Computed values

Compound & Symmetry & Method & Remark & Electron effective mass [m0] \\
\hline
monoclinic ordered CaZnS$_{1.5}$Se$_{0.5}$ & Pm & WC & - & 0.36 \\
In2AlP2Sb & Cm & HSE06 & - & 0.10 \\
orthorhombic Ca2 In1 N4 P1 & Pmn2$_1$ & PBEsol & - & 0.28 \\
cubic As1 K1 Na2 & Fm-3m & LDA & - & 0.08 \\
tetragonal Ba2 H2 Se1 & I4/mmm & r²SCAN+D3(BJ) & - & 0.50 \\
tetragonal ordered CuGa$_{0.5}$Al$_{0.5}$Te$_2$ & I-4 & PBEsol+U & doubtful & 0.21 \\
Rb4STe & R-3m & HSE06 & - & 0.33 \\
tetragonal Ag2 O4 Pb1 Zn1 & I-4 & HSE06 & - & 0.12 \\
rhombohedral ordered MgS$_{0.2}$Te$_{0.8}$ & R3m & HLE17 & - & 0.32 \\
Sc2In2AlN5 & R-3m & LDA & - & 0.43 \\
tetragonal Cu1 Li1 Mg1 Se4 Sn1 & I-4 & PBEsol+D3(BJ) & - & 0.12 \\
tetragonal Al2 C1 O1 & I-42d & PBEsol & - & 0.36 \\
tetragonal Hg2 In3 Na3 Te8 & P-4 & r²SCAN & - & 0.14 \\
rhombohedral O5 Pt3 S1 & R3 & r²SCAN+D3(BJ) & - & 0.96 \\
orthorhombic La1 N2 O1 Ta1 & Ima2 & r²SCAN & - & 0.44 \\
rhombohedral ordered Hg$_{0.75}$Mg$_{0.25}$Se & R3m & HSE06 & - & 0.04 \\